First-principles data

crystal & case & theory & remark & energy of the valence band top measured from the vacuum level above [eV] & CBM vs. vacuum (top surface) [eV] \\
\hline
bilayer of WSSe (S-W-Se from the bottom) on MoSSe (Se-Mo-S from the bottom) in AbA CbC stacking & registry given bottom first, anions in caps, strained to a shared lattice constant a & DFT (LDA) & not checked against measurements & -4.719 & -3.833 \\